First-principles data

When YCuSi (I41md) is calculated with DFT (r2SCAN), the 4d-projected electron count per Y site in the occupied bands is 2.1, the Y 4d-band center vs. E$_{F}$ (occupied states) is -2.32 eV, the 3d-projected electron count per Cu site in the occupied bands is 9.7, the Cu 3d-band center vs. E$_{F}$ (occupied states) is -3.65 eV, the 3p-projected electron count per Si site in the occupied bands is 3.4 and the Si 3p-band center vs. E$_{F}$ (occupied states) is -2.58 eV.
We ran DFT (r2SCAN) on orthorhombic TiFeGe (#62) and found that its 3d-projected electron count per Ti site in the occupied bands is 3.0, its Ti 3d-band center vs. E$_{F}$ (occupied states) is -1.99 eV, its 3d-projected electron count per Fe site in the occupied bands is 6.8, its Fe 3d-band center vs. E$_{F}$ (occupied states) is -2.74 eV, its 4s-projected electron count per Ge site in the occupied bands is 1.4 and its Ge 4s-band center vs. E$_{F}$ (occupied states) is -9.68 eV.
When tetragonal La$_{2}$MnNi$_{4}$Ge$_{3}$ (#115) is calculated with DFT (r2SCAN), the 3d-projected electron count per Ni site in the occupied bands is 8.9, the Ni 3d-band center vs. E$_{F}$ (occupied states) is -1.97 eV, the 4s-projected electron count per Ge site in the occupied bands is 1.4, the Ge 4s-band center vs. E$_{F}$ (occupied states) is -8.96 eV, the 4p-projected electron count per Ge site in the occupied bands is 3.2 and the Ge 4p-band center vs. E$_{F}$ (occupied states) is -3.11 eV.
We ran DFT (r2SCAN) on orthorhombic cadmium titanate (#33) and found that its 4d-projected electron count per Cd site in the occupied bands is 9.9, its occupied Cd 4d band centre relative to the VBM is -6.46 eV, its 3d-projected electron count per Ti site in the occupied bands is 2.0, its occupied Ti 3d band centre relative to the VBM is -3.19 eV, its 2p-projected electron count per O site in the occupied bands is 5.0 and its occupied O 2p band centre relative to the VBM is -2.24 eV.
When monoclinic Eu$_{5}$O$_{4}$(SeO$_{3}$)$_{2}$Cl$_{3}$ (#12) is calculated with DFT (r2SCAN), the 5d-projected electron count per Eu site in the occupied bands is 1.1, the occupied Eu 5d band centre relative to the VBM is -2.96 eV, the 4f-projected electron count per Eu site in the occupied bands is 6.2, the occupied Eu 4f band centre relative to the VBM is -1.18 eV, the 4p-projected electron count per Se site in the occupied bands is 2.1 and the occupied Se 4p band centre relative to the VBM is -5.70 eV.
We ran r²SCAN+rVV10 on monoclinic AgBi$_{2}$Se$_{3}$Cl (#11) and found that its 4d-projected electron count per Ag site in the occupied bands is 9.9, its occupied Ag 4d band centre relative to the VBM is -3.49 eV, its 6s-projected electron count per Bi site in the occupied bands is 2.0, its occupied Bi 6s band centre relative to the VBM is -10.48 eV, its 6p-projected electron count per Bi site in the occupied bands is 2.3 and its 4p-projected electron count per Se site in the occupied bands is 4.6.
When K2NpSnS4 (P2/m) is calculated with r²SCAN+rVV10, the 3p-projected electron count per K site in the occupied bands is 6.0, the occupied K 3p band centre relative to the VBM is -14.05 eV, the 6d-projected electron count per Np site in the occupied bands is 2.3, the 5f-projected electron count per Np site in the occupied bands is 3.9, the occupied Np 5f band centre relative to the VBM is -1.33 eV and the 5s-projected electron count per Sn site in the occupied bands is 1.9.
When MnRh4Al5 (P4/mmm) is calculated with DFT (r2SCAN), the 3d-projected electron count per Mn site in the occupied bands is 5.9, the Mn 3d-band center vs. E$_{F}$ (occupied states) is -2.38 eV, the 4d-projected electron count per Rh site in the occupied bands is 8.5, the Rh 4d-band center vs. E$_{F}$ (occupied states) is -3.44 eV, the 3p-projected electron count per Al site in the occupied bands is 2.1 and the Al 3p-band center vs. E$_{F}$ (occupied states) is -4.51 eV.
We ran DFT (r2SCAN) on hexagonal HfSnAs$_{2}$ (#187) and found that its 5d-projected electron count per Hf site in the occupied bands is 2.8, its 5s-projected electron count per Sn site in the occupied bands is 1.8, its Sn 5s-band center vs. E$_{F}$ (occupied states) is -6.12 eV, its 5p-projected electron count per Sn site in the occupied bands is 1.9, its 4s-projected electron count per As site in the occupied bands is 1.6 and its As 4s-band center vs. E$_{F}$ (occupied states) is -11.12 eV.
We ran DFT (r2SCAN) on cubic Rb$_{2}$NaMgF$_{6}$ (#225) and found that its 4p-projected electron count per Rb site in the occupied bands is 6.0, its Rb 4p-band center vs. E$_{F}$ (occupied states) is -6.55 eV, its 2p-projected electron count per F site in the occupied bands is 5.7 and its F 2p-band center vs. E$_{F}$ (occupied states) is -0.98 eV.
We ran DFT (r2SCAN) on monoclinic YAu$_{3}$Ga$_{2}$ (#12) and found that its 4p-projected electron count per Ga site in the occupied bands is 2.5 and its Ga 4p-band center vs. E$_{F}$ (occupied states) is -3.47 eV.
When rhombohedral Ba$_{3}$Te$_{2}$O$_{9}$ (#167) is calculated with DFT (r2SCAN), the 5p-projected electron count per Ba site in the occupied bands is 5.9, the occupied Ba 5p band centre relative to the VBM is -10.39 eV, the 5s-projected electron count per Te site in the occupied bands is 0.7, the occupied Te 5s band centre relative to the VBM is -8.78 eV, the 5p-projected electron count per Te site in the occupied bands is 1.3 and the occupied Te 5p band centre relative to the VBM is -4.69 eV.
We ran DFT (r2SCAN) on monoclinic Y$_{2}$Ir$_{2}$In (#15) and found that its 5p-projected electron count per In site in the occupied bands is 2.3 and its In 5p-band center vs. E$_{F}$ (occupied states) is -2.94 eV.
We ran DFT (r2SCAN) on hexagonal Ti$_{2}$CP (#194) and found that its 3d-projected electron count per Ti site in the occupied bands is 2.8, its Ti 3d-band center vs. E$_{F}$ (occupied states) is -2.74 eV, its 2p-projected electron count per C site in the occupied bands is 3.4, its C 2p-band center vs. E$_{F}$ (occupied states) is -3.25 eV, its 3p-projected electron count per P site in the occupied bands is 3.8 and its P 3p-band center vs. E$_{F}$ (occupied states) is -3.39 eV.
We ran r²SCAN+rVV10 on Rb2NaHgCl5 (Cmc21) and found that its 4p-projected electron count per Rb site in the occupied bands is 6.0, its occupied Rb 4p band centre relative to the VBM is -8.39 eV, its 5d-projected electron count per Hg site in the occupied bands is 10, its occupied Hg 5d band centre relative to the VBM is -4.94 eV, its 3p-projected electron count per Cl site in the occupied bands is 5.7 and its occupied Cl 3p band centre relative to the VBM is -1.03 eV.
When HfCrGa₅ (P4/mmm, No. 123) is calculated with DFT (r2SCAN), the 4p-projected electron count per Ga site in the occupied bands is 2.0 and the Ga 4p-band center vs. E$_{F}$ (occupied states) is -3.98 eV.
When tetragonal Ba$_{2}$SrInO (#123) is calculated with r²SCAN+rVV10, the 5p-projected electron count per Ba site in the occupied bands is 5.9, the Ba 5p-band center vs. E$_{F}$ (occupied states) is -13.91 eV, the 5s-projected electron count per In site in the occupied bands is 1.6, the In 5s-band center vs. E$_{F}$ (occupied states) is -4.83 eV, the 5p-projected electron count per In site in the occupied bands is 3.3 and the In 5p-band center vs. E$_{F}$ (occupied states) is -0.72 eV.
When monoclinic W$_{2}$CoNi$_{6}$ (#12) is calculated with DFT (r2SCAN), the 5d-projected electron count per W site in the occupied bands is 5.1, the W 5d-band center vs. E$_{F}$ (occupied states) is -3.71 eV, the 3d-projected electron count per Co site in the occupied bands is 7.9, the Co 3d-band center vs. E$_{F}$ (occupied states) is -2.49 eV, the 3d-projected electron count per Ni site in the occupied bands is 8.8 and the Ni 3d-band center vs. E$_{F}$ (occupied states) is -2.31 eV.
We ran DFT (r2SCAN) on cubic potassium hexahydridoplatinate (#225) and found that its 3p-projected electron count per K site in the occupied bands is 6.0, its occupied K 3p band centre relative to the VBM is -11.47 eV, its 5d-projected electron count per Pt site in the occupied bands is 8.8, its occupied Pt 5d band centre relative to the VBM is -1.68 eV, its 1s-projected electron count per H site in the occupied bands is 1.3 and its occupied H 1s band centre relative to the VBM is -1.31 eV.
We ran DFT (r2SCAN) on rhombohedral HfNb$_{2}$Be$_{9}$ (#166) and found that its 5d-projected electron count per Hf site in the occupied bands is 2.8, its Hf 5d-band center vs. E$_{F}$ (occupied states) is -1.98 eV, its 4d-projected electron count per Nb site in the occupied bands is 4.1 and its Nb 4d-band center vs. E$_{F}$ (occupied states) is -1.52 eV.
We ran DFT (r2SCAN) on tetragonal WFeAl (#107) and found that its 5d-projected electron count per W site in the occupied bands is 5.1, its W 5d-band center vs. E$_{F}$ (occupied states) is -2.61 eV, its 3d-projected electron count per Fe site in the occupied bands is 6.9, its Fe 3d-band center vs. E$_{F}$ (occupied states) is -2.11 eV, its 3p-projected electron count per Al site in the occupied bands is 2.4 and its Al 3p-band center vs. E$_{F}$ (occupied states) is -3.93 eV.
When C18H16S2 (P-1) is calculated with r²SCAN+rVV10, the 2p-projected electron count per C site in the occupied bands is 3.1, the occupied C 2p band centre relative to the VBM is -6.68 eV, the 1s-projected electron count per H site in the occupied bands is 0.6, the occupied H 1s band centre relative to the VBM is -6.52 eV, the 3p-projected electron count per S site in the occupied bands is 4.0 and the occupied S 3p band centre relative to the VBM is -4.86 eV.
When trigonal Rh$_{2}$PtGa$_{2}$ (#164) is calculated with DFT (r2SCAN), the 4p-projected electron count per Ga site in the occupied bands is 2.1 and the Ga 4p-band center vs. E$_{F}$ (occupied states) is -3.75 eV.
We ran r²SCAN+rVV10 on monoclinic CH$_{6}$MnN$_{10}$ (#14) and found that its 3d-projected electron count per Mn site in the occupied bands is 5.2, its occupied Mn 3d band centre relative to the VBM is -2.07 eV, its 2p-projected electron count per C site in the occupied bands is 3.1, its occupied C 2p band centre relative to the VBM is -6.08 eV, its 2p-projected electron count per N site in the occupied bands is 3.3 and its occupied N 2p band centre relative to the VBM is -5.84 eV.
We ran DFT (r2SCAN) on Zr2Co12P7 (P-6) and found that its 4d-projected electron count per Zr site in the occupied bands is 3.2, its Zr 4d-band center vs. E$_{F}$ (occupied states) is -3.36 eV, its 3d-projected electron count per Co site in the occupied bands is 7.9, its Co 3d-band center vs. E$_{F}$ (occupied states) is -2.40 eV, its 3p-projected electron count per P site in the occupied bands is 3.7 and its P 3p-band center vs. E$_{F}$ (occupied states) is -5.76 eV.
We ran DFT (r2SCAN) on YPd14Bi (P4/mmm) and found that its 4d-projected electron count per Y site in the occupied bands is 1.9, its Y 4d-band center vs. E$_{F}$ (occupied states) is -3.04 eV, its 4d-projected electron count per Pd site in the occupied bands is 9.3, its Pd 4d-band center vs. E$_{F}$ (occupied states) is -2.44 eV, its 6s-projected electron count per Bi site in the occupied bands is 1.7 and its Bi 6s-band center vs. E$_{F}$ (occupied states) is -11.55 eV.
We ran DFT (r2SCAN) on hexagonal Ca$_{5}$Ir$_{3}$O$_{12}$ (#189) and found that its 5d-projected electron count per Ir site in the occupied bands is 6.5, its Ir 5d-band center vs. E$_{F}$ (occupied states) is -4.18 eV, its 2p-projected electron count per O site in the occupied bands is 5.1 and its O 2p-band center vs. E$_{F}$ (occupied states) is -3.94 eV.
When orthorhombic Ba$_{2}$CrO$_{4}$ (#62) is calculated with r²SCAN+U, the 5p-projected electron count per Ba site in the occupied bands is 5.9, the occupied Ba 5p band centre relative to the VBM is -12.47 eV, the 3d-projected electron count per Cr site in the occupied bands is 4.0, the occupied Cr 3d band centre relative to the VBM is -3.72 eV, the 2p-projected electron count per O site in the occupied bands is 5.0 and the occupied O 2p band centre relative to the VBM is -3.59 eV.
We ran DFT (r2SCAN) on monoclinic CsKTl$_{2}$F$_{4}$ (#10) and found that its 5p-projected electron count per Cs site in the occupied bands is 5.9, its occupied Cs 5p band centre relative to the VBM is -6.59 eV, its 3p-projected electron count per K site in the occupied bands is 6.0, its occupied K 3p band centre relative to the VBM is -11.89 eV, its 6s-projected electron count per Tl site in the occupied bands is 1.8 and its occupied Tl 6s band centre relative to the VBM is -2.92 eV.
When monoclinic TlSnBrF$_{2}$ (#11) is calculated with r²SCAN+rVV10, the 5p-projected electron count per Sn site in the occupied bands is 1.0, the occupied Sn 5p band centre relative to the VBM is -3.48 eV, the 4p-projected electron count per Br site in the occupied bands is 5.4, the occupied Br 4p band centre relative to the VBM is -1.59 eV, the 2p-projected electron count per F site in the occupied bands is 5.6 and the occupied F 2p band centre relative to the VBM is -4.54 eV.
We ran DFT (r2SCAN) on AuZn2Sn (Cm) and found that its 5p-projected electron count per Sn site in the occupied bands is 3.3 and its Sn 5p-band center vs. E$_{F}$ (occupied states) is -3.35 eV.
When Ba3In2Ga2 (Immm) is calculated with DFT (r2SCAN), the 5p-projected electron count per Ba site in the occupied bands is 6.0, the Ba 5p-band center vs. E$_{F}$ (occupied states) is -14.06 eV, the 5s-projected electron count per In site in the occupied bands is 1.4, the In 5s-band center vs. E$_{F}$ (occupied states) is -5.07 eV, the 5p-projected electron count per In site in the occupied bands is 2.8 and the In 5p-band center vs. E$_{F}$ (occupied states) is -1.31 eV.